Relaxed structures from a DFT study of the reaction O-H* + TaCl5 → O-TaCl4* + HCl (first ligand exchange) on amorphous HfO2 with 6.7 OH per nm²

They can include metastable forms and reference structures, such as a clean host or a free molecule. Learned potentials proposed many of the starting structures, and made any amorphous part.

A slab (Cl5H14Hf28O63Ta), relaxed in r2SCAN+rVV10 with the first 49 atoms held:
111
Lattice="11.0452 0 0 -0.3012 10.8186 0 0 0 30" pbc="T T F"
H 3.936 6.808 6
O 4.147 7.473 6.655
H 0.503 1.544 7.021
H 2.618 3.776 7.005
O 1.034 0.885 7.479
O 1.971 3.436 7.627
H 6.892 8.544 7.691
O 1.544 9.102 7.87
O 9.528 8.735 8.066
Hf 3.057 7.979 8.209
H 4.377 10.627 8.22
O 2.018 6.307 8.3
O 4.565 9.685 8.312
O 6.901 8.257 8.61
Hf -0.088 9.996 8.559
O 10.165 4.413 8.75
Hf 2.333 1.742 8.914
O 4.261 1.958 8.916
Hf 1.026 4.792 8.981
H 6.879 6.044 8.958
O 9.872 0.572 9.287
O 6.962 5.309 9.578
O 7.571 2.533 9.751
Hf 8.725 8.243 9.782
O 1.72 0.124 9.932
Hf 5.617 9.168 10.042
O 1.548 3.061 10.13
Hf 8.717 4.309 10.109
O 3.958 7.954 10.117
Hf 5.618 2.347 10.356
O 9.403 6.454 10.389
O 10.53 9.066 10.431
O 5.564 0.263 10.567
Hf 8.797 1.012 10.78
O 7.66 9.826 10.836
O 0.983 5.385 10.872
O 5.046 4.194 10.951
O 6.887 7.56 10.973
O 9.74 2.813 11.216
Hf 6.206 5.764 11.69
O 1.466 8.172 11.661
Hf 0.733 10.249 11.7
Hf -0.152 6.857 11.828
Hf 0.517 3.438 11.92
O 7.726 4.499 11.956
O 4.279 2.079 12.061
O 6.846 1.814 12.203
Hf 3.387 7.977 12.179
O 5.192 9.052 12.168
O 9.952 0.17 12.25
O 0.981 1.475 12.331
O 4.168 6.112 12.328
O 2.801 10.175 12.546
Hf 5.164 0.301 12.645
O 10.284 5.037 12.57
Hf 4.023 4.005 12.759
O 9.398 8.106 12.815
Hf 7.371 8.678 12.772
O 2.087 3.871 13.172
O 6.75 6.858 13.458
Hf 7.452 3.105 13.623
O 5.759 4.257 13.626
O 6.684 10.439 13.554
O 0.449 9.9 13.72
O 0.426 6.848 13.881
Hf 10.75 1.057 13.965
O 10.947 3.141 14.184
O 3.019 8.123 14.249
O 8.821 1.713 14.319
O 4.391 0.21 14.524
Hf 10.242 5.13 14.549
O 8.279 4.695 14.808
Hf 10.157 8.604 14.765
Hf 2.24 10.094 14.752
H 5.72 4.999 14.897
O 7.878 8.697 14.918
O 3.206 5.248 14.999
O 1.532 1.228 15.066
O 6.505 1.858 15.062
Hf 7.883 0.107 15.231
Hf 1.823 3.296 15.151
O 3.87 2.92 15.304
O 9.602 10.505 15.305
Hf 7.51 6.607 15.377
Hf 1.899 6.819 15.355
O 9.53 6.807 15.533
O 0.753 5.022 15.783
O 5.81 5.436 15.824
O 0.981 8.621 15.849
Hf 4.887 1.358 16.103
Hf 4.123 4.691 16.72
O 3.086 10.703 16.696
O 6.449 0.023 16.779
O 2.344 3.584 17.233
O 2.931 6.457 17.176
O 7.422 7.03 17.35
H 6.089 10.129 17.438
H 2.535 10.665 17.483
O 5.091 2.924 17.557
H 1.655 4.092 17.677
H 2.794 6.867 18.034
Cl 8.739 9.698 18.062
H 5.706 2.945 18.294
O 4.885 5.538 18.584
H 4.954 6.521 18.653
Cl 10.243 6.812 18.743
H 5.717 5.256 19.04
Ta 8.062 7.595 18.984
Cl 5.699 8.467 19.165
Cl 7.468 5.48 20.005
Cl 8.348 8.492 21.139

A slab (Cl5H14Hf28O63Ta), relaxed in r2SCAN+rVV10 with the first 49 atoms held:
111
Lattice="11.0452 0 0 -0.3012 10.8186 0 0 0 30" pbc="T T F"
H 3.936 6.808 6
O 4.147 7.473 6.655
H 0.503 1.544 7.021
H 2.618 3.776 7.005
O 1.034 0.885 7.479
O 1.971 3.436 7.627
H 6.892 8.544 7.691
O 1.544 9.102 7.87
O 9.528 8.735 8.066
Hf 3.057 7.979 8.209
H 4.377 10.627 8.22
O 2.018 6.307 8.3
O 4.565 9.685 8.312
O 6.901 8.257 8.61
Hf -0.088 9.996 8.559
O 10.165 4.413 8.75
Hf 2.333 1.742 8.914
O 4.261 1.958 8.916
Hf 1.026 4.792 8.981
H 6.879 6.044 8.958
O 9.872 0.572 9.287
O 6.962 5.309 9.578
O 7.571 2.533 9.751
Hf 8.725 8.243 9.782
O 1.72 0.124 9.932
Hf 5.617 9.168 10.042
O 1.548 3.061 10.13
Hf 8.717 4.309 10.109
O 3.958 7.954 10.117
Hf 5.618 2.347 10.356
O 9.403 6.454 10.389
O 10.53 9.066 10.431
O 5.564 0.263 10.567
Hf 8.797 1.012 10.78
O 7.66 9.826 10.836
O 0.983 5.385 10.872
O 5.046 4.194 10.951
O 6.887 7.56 10.973
O 9.74 2.813 11.216
Hf 6.206 5.764 11.69
O 1.466 8.172 11.661
Hf 0.733 10.249 11.7
Hf -0.152 6.857 11.828
Hf 0.517 3.438 11.92
O 7.726 4.499 11.956
O 4.279 2.079 12.061
O 6.846 1.814 12.203
Hf 3.387 7.977 12.179
O 5.192 9.052 12.168
O 9.949 0.164 12.266
O 0.975 1.474 12.334
O 4.179 6.115 12.329
O 2.79 10.166 12.545
Hf 5.175 0.304 12.631
O 10.294 5.037 12.589
Hf 4.024 4.003 12.762
O 9.421 8.104 12.792
Hf 7.395 8.681 12.758
O 2.088 3.851 13.153
O 6.789 6.863 13.5
O 6.695 10.451 13.494
Hf 7.463 3.137 13.618
O 5.76 4.279 13.626
O 0.446 9.907 13.728
O 0.418 6.861 13.905
Hf 10.775 1.061 13.981
O -0.084 3.15 14.213
O 3.03 8.101 14.248
O 8.847 1.735 14.263
O 4.405 0.176 14.505
Hf 10.222 5.148 14.571
Hf 2.248 10.08 14.746
O 8.268 4.71 14.794
Hf 10.163 8.613 14.759
O 7.95 8.763 14.838
H 5.728 5.035 14.877
O 3.177 5.185 14.976
Hf 7.91 0.14 15.144
O 1.566 1.227 15.061
O 6.532 1.868 15.054
Hf 1.826 3.31 15.144
O 3.892 2.889 15.291
Hf 7.471 6.678 15.442
Hf 1.921 6.808 15.377
O 9.624 10.533 15.383
O 9.489 6.836 15.55
O 0.747 5.047 15.809
O 5.788 5.466 15.816
O 1.013 8.618 15.851
Hf 4.915 1.312 16.076
Hf 4.147 4.611 16.689
O 3.126 10.657 16.687
O 6.193 10.76 16.671
O 6.944 7.891 17.083
H 6.072 9.906 17.112
O 2.338 3.584 17.228
O 3.055 6.423 17.166
O 5.063 2.81 17.546
H 2.592 10.604 17.485
H 1.66 4.123 17.651
H 3.325 7.054 17.846
Cl 8.014 5.468 18
Cl 9.824 8.258 18.35
H 5.379 2.818 18.452
H 6.024 5.066 18.578
O 5.041 5.152 18.637
Ta 7.57 7.916 18.807
H 4.92 6.064 19.008
Cl 5.084 8.011 19.348
Cl 7.507 10.135 19.475
Cl 7.76 6.858 20.876

A slab (Cl5H14Hf28O63Ta), relaxed in r2SCAN+rVV10 with the first 49 atoms held:
111
Lattice="11.0452 0 0 -0.3012 10.8186 0 0 0 30" pbc="T T F"
H 3.936 6.808 6
O 4.147 7.473 6.655
H 0.503 1.544 7.021
H 2.618 3.776 7.005
O 1.034 0.885 7.479
O 1.971 3.436 7.627
H 6.892 8.544 7.691
O 1.544 9.102 7.87
O 9.528 8.735 8.066
Hf 3.057 7.979 8.209
H 4.377 10.627 8.22
O 2.018 6.307 8.3
O 4.565 9.685 8.312
O 6.901 8.257 8.61
Hf -0.088 9.996 8.559
O 10.165 4.413 8.75
Hf 2.333 1.742 8.914
O 4.261 1.958 8.916
Hf 1.026 4.792 8.981
H 6.879 6.044 8.958
O 9.872 0.572 9.287
O 6.962 5.309 9.578
O 7.571 2.533 9.751
Hf 8.725 8.243 9.782
O 1.72 0.124 9.932
Hf 5.617 9.168 10.042
O 1.548 3.061 10.13
Hf 8.717 4.309 10.109
O 3.958 7.954 10.117
Hf 5.618 2.347 10.356
O 9.403 6.454 10.389
O 10.53 9.066 10.431
O 5.564 0.263 10.567
Hf 8.797 1.012 10.78
O 7.66 9.826 10.836
O 0.983 5.385 10.872
O 5.046 4.194 10.951
O 6.887 7.56 10.973
O 9.74 2.813 11.216
Hf 6.206 5.764 11.69
O 1.466 8.172 11.661
Hf 0.733 10.249 11.7
Hf -0.152 6.857 11.828
Hf 0.517 3.438 11.92
O 7.726 4.499 11.956
O 4.279 2.079 12.061
O 6.846 1.814 12.203
Hf 3.387 7.977 12.179
O 5.192 9.052 12.168
O 9.965 0.17 12.239
O 0.99 1.474 12.325
O 4.168 6.113 12.321
Hf 5.171 0.301 12.644
O 10.285 5.035 12.574
O 2.801 10.178 12.561
Hf 4.016 4.011 12.745
O 9.404 8.107 12.847
Hf 7.39 8.663 12.775
O 2.089 3.845 13.163
O 6.767 6.843 13.46
O 6.705 10.439 13.515
Hf 7.454 3.122 13.608
O 5.75 4.259 13.614
O 0.449 9.894 13.731
O 0.435 6.839 13.889
Hf 10.765 1.063 13.953
O -0.084 3.138 14.19
O 3.04 8.105 14.245
O 8.832 1.739 14.276
O 4.433 0.169 14.54
Hf 10.248 5.128 14.554
Hf 2.254 10.085 14.748
O 8.276 4.7 14.806
H 5.706 5.038 14.838
Hf 10.169 8.614 14.837
O 7.855 8.694 14.943
O 6.51 1.855 15.04
O 3.211 5.191 14.967
O 1.549 1.217 15.062
Hf 7.888 0.141 15.178
Hf 1.836 3.289 15.151
O 3.884 2.877 15.342
Hf 1.923 6.799 15.347
O 9.588 10.537 15.283
Hf 7.515 6.615 15.392
O 9.526 6.795 15.533
O 0.772 5.016 15.775
O 5.794 5.463 15.774
O 1.025 8.61 15.846
Hf 4.922 1.326 16.119
Hf 4.148 4.646 16.691
O 3.112 10.687 16.704
O 6.581 0.068 16.82
O 2.353 3.596 17.24
O 2.972 6.408 17.15
O 7.375 6.873 17.439
H 6.294 10.208 17.523
H 2.55 10.668 17.484
O 5.11 2.893 17.573
H 1.669 4.133 17.661
Cl 9.468 9.09 17.732
H 5.924 6.2 17.992
H 3.092 6.904 17.964
H 5.789 2.962 18.249
O 5.175 5.649 18.359
Cl 10.106 5.929 18.595
Ta 8.318 7.398 18.995
H 5.531 5.37 19.222
Cl 6.443 8.913 19.335
Cl 7.306 5.742 20.398
Cl 9.32 8.345 20.897

A slab (Cl5H14Hf28O63Ta), relaxed in r2SCAN+rVV10 with the first 49 atoms held:
111
Lattice="11.0452 0 0 -0.3012 10.8186 0 0 0 30" pbc="T T F"
H 3.936 6.808 6
O 4.146 7.474 6.655
H 0.503 1.544 7.021
H 2.618 3.776 7.006
O 1.034 0.885 7.479
O 1.971 3.436 7.627
H 6.892 8.544 7.691
O 1.544 9.102 7.87
O 9.528 8.735 8.066
Hf 3.057 7.979 8.209
H 4.377 10.627 8.22
O 2.018 6.307 8.3
O 4.565 9.685 8.312
O 6.901 8.256 8.61
Hf -0.088 9.996 8.558
O 10.165 4.413 8.75
Hf 2.333 1.742 8.914
O 4.261 1.958 8.916
Hf 1.026 4.792 8.981
H 6.879 6.044 8.958
O 9.872 0.572 9.287
O 6.962 5.309 9.578
O 7.57 2.533 9.751
Hf 8.725 8.243 9.782
O 1.72 0.124 9.932
Hf 5.617 9.168 10.042
O 1.548 3.061 10.13
Hf 8.717 4.309 10.109
O 3.958 7.954 10.117
Hf 5.618 2.347 10.356
O 9.403 6.454 10.39
O 10.53 9.066 10.431
O 5.564 0.263 10.567
Hf 8.797 1.012 10.78
O 7.66 9.826 10.836
O 0.983 5.385 10.872
O 5.046 4.194 10.951
O 6.887 7.56 10.973
O 9.74 2.813 11.216
Hf 6.206 5.764 11.69
O 1.466 8.172 11.661
Hf 0.732 10.249 11.7
Hf -0.152 6.857 11.828
Hf 0.517 3.438 11.92
O 7.726 4.499 11.956
O 4.279 2.08 12.061
O 6.846 1.814 12.203
Hf 3.387 7.977 12.179
O 5.192 9.052 12.168
O 9.984 0.175 12.237
O 1.009 1.499 12.35
O 4.191 6.137 12.357
O 10.279 5.052 12.602
O 2.809 10.189 12.572
Hf 5.168 0.298 12.671
Hf 7.401 8.731 12.737
Hf 4.021 3.949 12.793
O 9.426 8.122 12.802
O 2.051 4.062 13.142
O 6.828 6.886 13.419
O 6.702 10.452 13.546
Hf 7.436 3.134 13.605
O 5.781 4.339 13.622
O 0.455 9.922 13.726
O 0.404 6.857 13.921
Hf 10.766 1.08 13.978
O 8.831 1.769 14.231
O -0.064 3.167 14.18
O 2.998 8.113 14.26
O 4.464 0.133 14.585
Hf 10.252 5.137 14.588
O 3.814 2.797 14.661
O 8.273 4.733 14.818
H 5.681 5.16 14.806
Hf 10.169 8.624 14.756
Hf 2.256 10.093 14.753
O 7.943 8.724 14.87
O 1.524 1.269 15.079
O 6.458 1.79 15.109
Hf 1.861 3.346 15.072
Hf 7.909 0.195 15.234
O 3.212 5.257 15.154
Hf 7.523 6.705 15.282
O 9.612 10.534 15.328
Hf 1.881 6.839 15.389
O 9.536 6.835 15.619
O 5.765 5.713 15.685
O 0.78 4.994 15.837
O 0.975 8.647 15.864
Hf 4.652 1.614 15.991
O 3.016 10.796 16.642
H 6.439 3.402 16.943
Hf 4.266 5.045 16.855
O 2.939 3.236 17.033
O 5.475 3.385 16.985
O 6.762 10.286 17
O 6.887 7.541 17.154
H 6.798 8.519 17.197
O 2.859 6.635 17.254
Cl 8.533 1.897 17.417
H 2.483 10.792 17.442
H 6.194 7.085 17.73
H 2.489 3.015 17.855
H 2.935 7.201 18.026
O 5.163 6.028 18.407
Ta 7.501 0.021 18.738
Cl 5.242 1.09 18.664
Cl 9.261 9.785 18.769
H 5.698 5.578 19.067
Cl 6.212 9.113 19.913
Cl 7.904 1.415 20.575

A slab (Cl4H13Hf28O63Ta), relaxed in r2SCAN+rVV10 with the first 49 atoms held:
109
Lattice="11.0452 0 0 -0.3012 10.8186 0 0 0 30" pbc="T T F"
H 3.936 6.808 6
O 4.147 7.473 6.655
H 0.503 1.544 7.021
H 2.618 3.776 7.005
O 1.034 0.885 7.479
O 1.971 3.436 7.627
H 6.892 8.544 7.691
O 1.544 9.102 7.87
O 9.528 8.735 8.066
Hf 3.057 7.979 8.209
H 4.377 10.627 8.22
O 2.018 6.307 8.3
O 4.565 9.685 8.312
O 6.901 8.257 8.61
Hf -0.088 9.996 8.559
O 10.165 4.413 8.75
Hf 2.333 1.742 8.914
O 4.261 1.958 8.916
Hf 1.026 4.792 8.981
H 6.879 6.044 8.958
O 9.872 0.572 9.287
O 6.962 5.309 9.578
O 7.571 2.533 9.751
Hf 8.725 8.243 9.782
O 1.72 0.124 9.932
Hf 5.617 9.168 10.042
O 1.548 3.061 10.13
Hf 8.717 4.309 10.109
O 3.958 7.954 10.117
Hf 5.618 2.347 10.356
O 9.403 6.454 10.389
O 10.53 9.066 10.431
O 5.564 0.263 10.567
Hf 8.797 1.012 10.78
O 7.66 9.826 10.836
O 0.983 5.385 10.872
O 5.046 4.194 10.951
O 6.887 7.56 10.973
O 9.74 2.813 11.216
Hf 6.206 5.764 11.69
O 1.466 8.172 11.661
Hf 0.733 10.249 11.7
Hf -0.152 6.857 11.828
Hf 0.517 3.438 11.92
O 7.726 4.499 11.956
O 4.279 2.079 12.061
O 6.846 1.814 12.203
Hf 3.387 7.977 12.179
O 5.192 9.052 12.168
O 9.955 0.171 12.261
O 0.982 1.478 12.333
O 4.179 6.119 12.33
Hf 5.161 0.304 12.646
O 10.289 5.039 12.579
O 2.801 10.183 12.556
Hf 4.019 4.001 12.757
O 9.399 8.116 12.8
Hf 7.383 8.687 12.763
O 2.083 3.882 13.16
O 6.786 6.847 13.481
O 6.697 10.451 13.507
Hf 7.475 3.123 13.601
O 5.771 4.251 13.582
O 0.451 9.912 13.728
O 0.399 6.868 13.897
Hf 10.782 1.064 13.981
O -0.082 3.152 14.202
O 3.017 8.118 14.246
O 8.852 1.732 14.28
O 4.441 0.161 14.545
Hf 10.225 5.151 14.561
O 8.275 4.704 14.781
Hf 10.153 8.611 14.757
Hf 2.254 10.096 14.764
H 5.769 4.862 14.859
O 7.893 8.742 14.902
O 6.517 1.865 15.025
O 3.201 5.226 14.996
O 1.56 1.234 15.061
Hf 7.905 0.152 15.164
Hf 1.843 3.322 15.153
O 3.886 2.889 15.268
Hf 7.434 6.63 15.392
Hf 1.909 6.814 15.367
O 9.608 10.522 15.376
O 9.47 6.842 15.542
O 0.744 5.043 15.796
O 5.851 5.297 15.788
O 0.983 8.627 15.85
Hf 4.911 1.38 16.096
H 6.165 8.639 16.677
O 3.116 10.722 16.696
O 6.591 0.051 16.798
Hf 4.156 4.724 16.751
O 6.158 7.678 16.786
O 2.367 3.591 17.224
O 2.891 6.438 17.185
H 2.609 10.655 17.51
O 5.072 2.91 17.569
H 6.512 10.426 17.643
H 1.692 4.125 17.66
H 3.092 7.032 17.923
Cl 8.088 5.815 18
H 5.686 3.029 18.299
O 5.098 5.666 18.374
Ta 6.152 7.075 18.798
Cl 7.634 9.083 18.938
Cl 4.322 8.528 19.161
Cl 6.587 6.566 20.99

A slab (Cl4H13Hf28O63Ta), relaxed in r2SCAN+rVV10 with the first 49 atoms held:
109
Lattice="11.0452 0 0 -0.3012 10.8186 0 0 0 30" pbc="T T F"
H 3.936 6.808 6
O 4.147 7.473 6.655
H 0.503 1.544 7.021
H 2.618 3.776 7.005
O 1.034 0.885 7.479
O 1.971 3.436 7.627
H 6.892 8.544 7.691
O 1.544 9.102 7.87
O 9.528 8.735 8.066
Hf 3.057 7.979 8.209
H 4.377 10.627 8.22
O 2.018 6.307 8.3
O 4.565 9.685 8.312
O 6.901 8.257 8.61
Hf -0.088 9.996 8.559
O 10.165 4.413 8.75
Hf 2.333 1.742 8.914
O 4.261 1.958 8.916
Hf 1.026 4.792 8.981
H 6.879 6.044 8.958
O 9.872 0.572 9.287
O 6.962 5.309 9.578
O 7.571 2.533 9.751
Hf 8.725 8.243 9.782
O 1.72 0.124 9.932
Hf 5.617 9.168 10.042
O 1.548 3.061 10.13
Hf 8.717 4.309 10.109
O 3.958 7.954 10.117
Hf 5.618 2.347 10.356
O 9.403 6.454 10.389
O 10.53 9.066 10.431
O 5.564 0.263 10.567
Hf 8.797 1.012 10.78
O 7.66 9.826 10.836
O 0.983 5.385 10.872
O 5.046 4.194 10.951
O 6.887 7.56 10.973
O 9.74 2.813 11.216
Hf 6.206 5.764 11.69
O 1.466 8.172 11.661
Hf 0.733 10.249 11.7
Hf -0.152 6.857 11.828
Hf 0.517 3.438 11.92
O 7.726 4.499 11.956
O 4.279 2.079 12.061
O 6.846 1.814 12.203
Hf 3.387 7.977 12.179
O 5.192 9.052 12.168
O 9.957 0.168 12.261
O 0.98 1.478 12.338
O 4.177 6.117 12.33
Hf 5.158 0.301 12.638
O 10.297 5.039 12.588
O 2.802 10.18 12.551
Hf 4.016 4.001 12.754
O 9.405 8.112 12.794
Hf 7.381 8.685 12.765
O 2.082 3.867 13.163
O 6.781 6.853 13.485
O 6.684 10.449 13.514
Hf 7.483 3.121 13.606
O 5.769 4.243 13.583
O 0.454 9.917 13.73
O 0.407 6.872 13.899
Hf 10.779 1.063 13.986
O -0.085 3.153 14.221
O 3.022 8.127 14.245
O 8.847 1.715 14.27
O 4.415 0.217 14.527
Hf 10.232 5.155 14.572
Hf 10.154 8.613 14.749
O 8.284 4.702 14.771
H 5.767 4.885 14.824
Hf 2.255 10.107 14.761
O 7.92 8.747 14.879
O 3.193 5.227 14.977
O 1.563 1.237 15.071
O 6.545 1.88 15.076
Hf 7.899 0.132 15.169
Hf 1.84 3.327 15.159
O 3.887 2.909 15.287
Hf 7.451 6.639 15.406
Hf 1.914 6.831 15.368
O 9.615 10.523 15.386
O 9.486 6.849 15.558
O 0.755 5.053 15.809
O 5.841 5.328 15.759
O 0.993 8.634 15.854
Hf 4.92 1.377 16.101
Hf 4.171 4.715 16.703
O 3.14 10.701 16.697
O 6.54 0.016 16.768
O 6.415 7.596 16.933
O 2.387 3.607 17.235
O 2.992 6.481 17.151
H 6.086 10.014 17.258
H 2.647 10.603 17.517
O 5.121 2.93 17.564
H 1.709 4.133 17.677
H 3.221 7.055 17.893
Cl 8.158 5.529 17.97
H 5.925 3.071 18.075
O 5.126 5.615 18.44
Ta 6.492 7.184 18.716
Cl 4.659 8.585 19.241
Cl 8.088 8.782 19.248
H 5.098 5.135 19.279
Cl 6.618 6.164 20.885

A slab (Cl4H13Hf28O63Ta), relaxed in r2SCAN+rVV10 with the first 49 atoms held:
109
Lattice="11.0452 0 0 -0.3012 10.8186 0 0 0 30" pbc="T T F"
H 3.936 6.808 6
O 4.146 7.474 6.655
H 0.503 1.544 7.021
H 2.618 3.776 7.006
O 1.034 0.885 7.479
O 1.971 3.436 7.627
H 6.892 8.544 7.691
O 1.544 9.102 7.87
O 9.528 8.735 8.066
Hf 3.057 7.979 8.209
H 4.377 10.627 8.22
O 2.018 6.307 8.3
O 4.565 9.685 8.312
O 6.901 8.256 8.61
Hf -0.088 9.996 8.558
O 10.165 4.413 8.75
Hf 2.333 1.742 8.914
O 4.261 1.958 8.916
Hf 1.026 4.792 8.981
H 6.879 6.044 8.958
O 9.872 0.572 9.287
O 6.962 5.309 9.578
O 7.57 2.533 9.751
Hf 8.725 8.243 9.782
O 1.72 0.124 9.932
Hf 5.617 9.168 10.042
O 1.548 3.061 10.13
Hf 8.717 4.309 10.109
O 3.958 7.954 10.117
Hf 5.618 2.347 10.356
O 9.403 6.454 10.39
O 10.53 9.066 10.431
O 5.564 0.263 10.567
Hf 8.797 1.012 10.78
O 7.66 9.826 10.836
O 0.983 5.385 10.872
O 5.046 4.194 10.951
O 6.887 7.56 10.973
O 9.74 2.813 11.216
Hf 6.206 5.764 11.69
O 1.466 8.172 11.661
Hf 0.732 10.249 11.7
Hf -0.152 6.857 11.828
Hf 0.517 3.438 11.92
O 7.726 4.499 11.956
O 4.279 2.08 12.061
O 6.846 1.814 12.203
Hf 3.387 7.977 12.179
O 5.192 9.052 12.168
O 9.955 0.171 12.261
O 0.982 1.478 12.333
O 4.179 6.119 12.33
Hf 5.161 0.305 12.646
O 10.289 5.039 12.579
O 2.801 10.183 12.556
Hf 4.019 4.002 12.756
O 9.398 8.116 12.8
Hf 7.382 8.687 12.763
O 2.083 3.881 13.16
O 6.785 6.847 13.481
O 6.697 10.451 13.507
Hf 7.475 3.123 13.601
O 5.77 4.25 13.581
O 0.45 9.912 13.728
O 0.399 6.868 13.896
Hf 10.782 1.064 13.981
O -0.082 3.152 14.203
O 3.017 8.119 14.246
O 8.852 1.732 14.28
O 4.439 0.163 14.545
Hf 10.225 5.151 14.561
O 8.274 4.704 14.78
Hf 10.154 8.611 14.757
Hf 2.254 10.096 14.764
H 5.768 4.862 14.859
O 7.893 8.742 14.902
O 6.516 1.865 15.025
O 3.201 5.225 14.996
O 1.56 1.234 15.061
Hf 7.905 0.152 15.164
Hf 1.843 3.323 15.154
O 3.886 2.889 15.272
Hf 7.434 6.629 15.391
Hf 1.91 6.814 15.368
O 9.608 10.522 15.376
O 9.469 6.842 15.541
O 0.744 5.043 15.796
O 5.85 5.297 15.787
O 0.983 8.627 15.851
Hf 4.912 1.38 16.097
H 6.17 8.639 16.677
O 3.119 10.72 16.696
O 6.592 0.052 16.799
Hf 4.156 4.722 16.751
O 6.157 7.677 16.785
O 2.366 3.592 17.224
O 2.891 6.437 17.185
H 2.616 10.646 17.512
O 5.071 2.909 17.571
H 6.512 10.426 17.643
H 1.692 4.127 17.661
H 3.092 7.032 17.923
Cl 8.089 5.812 17.997
H 5.683 3.028 18.303
O 5.098 5.665 18.374
Ta 6.154 7.073 18.796
Cl 7.639 9.079 18.933
Cl 4.325 8.527 19.164
Cl 6.592 6.563 20.988

A slab (Cl4H13Hf28O63Ta), relaxed in r2SCAN+rVV10 with the first 49 atoms held:
109
Lattice="11.0452 0 0 -0.3012 10.8186 0 0 0 30" pbc="T T F"
H 3.936 6.808 6
O 4.147 7.473 6.655
H 0.503 1.544 7.021
H 2.618 3.776 7.005
O 1.034 0.885 7.479
O 1.971 3.436 7.627
H 6.892 8.544 7.691
O 1.544 9.102 7.87
O 9.528 8.735 8.066
Hf 3.057 7.979 8.209
H 4.377 10.627 8.22
O 2.018 6.307 8.3
O 4.565 9.685 8.312
O 6.901 8.257 8.61
Hf -0.088 9.996 8.559
O 10.165 4.413 8.75
Hf 2.333 1.742 8.914
O 4.261 1.958 8.916
Hf 1.026 4.792 8.981
H 6.879 6.044 8.958
O 9.872 0.572 9.287
O 6.962 5.309 9.578
O 7.571 2.533 9.751
Hf 8.725 8.243 9.782
O 1.72 0.124 9.932
Hf 5.617 9.168 10.042
O 1.548 3.061 10.13
Hf 8.717 4.309 10.109
O 3.958 7.954 10.117
Hf 5.618 2.347 10.356
O 9.403 6.454 10.389
O 10.53 9.066 10.431
O 5.564 0.263 10.567
Hf 8.797 1.012 10.78
O 7.66 9.826 10.836
O 0.983 5.385 10.872
O 5.046 4.194 10.951
O 6.887 7.56 10.973
O 9.74 2.813 11.216
Hf 6.206 5.764 11.69
O 1.466 8.172 11.661
Hf 0.733 10.249 11.7
Hf -0.152 6.857 11.828
Hf 0.517 3.438 11.92
O 7.726 4.499 11.956
O 4.279 2.079 12.061
O 6.846 1.814 12.203
Hf 3.387 7.977 12.179
O 5.192 9.052 12.168
O 9.957 0.168 12.261
O 0.979 1.479 12.337
O 4.178 6.118 12.33
Hf 5.159 0.302 12.638
O 10.297 5.039 12.588
O 2.801 10.18 12.551
Hf 4.016 4.001 12.753
O 9.405 8.111 12.794
Hf 7.382 8.685 12.765
O 2.082 3.866 13.163
O 6.782 6.853 13.484
O 6.685 10.449 13.514
Hf 7.483 3.12 13.607
O 5.768 4.241 13.583
O 0.454 9.917 13.73
O 0.407 6.872 13.899
Hf 10.78 1.063 13.986
O -0.085 3.153 14.22
O 3.023 8.126 14.245
O 8.848 1.714 14.269
O 4.414 0.22 14.526
Hf 10.232 5.155 14.572
Hf 10.155 8.613 14.75
O 8.284 4.702 14.772
H 5.768 4.884 14.824
Hf 2.256 10.108 14.76
O 7.921 8.747 14.879
O 3.193 5.227 14.978
O 1.563 1.238 15.07
O 6.546 1.879 15.076
Hf 7.9 0.132 15.169
Hf 1.841 3.327 15.159
O 3.887 2.909 15.291
Hf 7.451 6.638 15.406
Hf 1.915 6.831 15.368
O 9.615 10.523 15.387
O 9.486 6.848 15.559
O 0.756 5.053 15.809
O 5.842 5.327 15.759
O 0.993 8.633 15.854
Hf 4.92 1.377 16.103
Hf 4.171 4.714 16.702
O 3.14 10.701 16.696
O 6.541 0.014 16.768
O 6.415 7.595 16.933
O 2.388 3.606 17.236
O 2.992 6.48 17.151
H 6.086 10.013 17.258
H 2.647 10.602 17.516
O 5.123 2.93 17.564
H 1.711 4.13 17.68
H 3.22 7.055 17.893
Cl 8.157 5.53 17.975
H 5.924 3.07 18.079
O 5.127 5.614 18.439
Ta 6.492 7.184 18.716
Cl 4.656 8.585 19.237
H 5.096 5.137 19.28
Cl 8.086 8.783 19.251
Cl 6.613 6.164 20.886
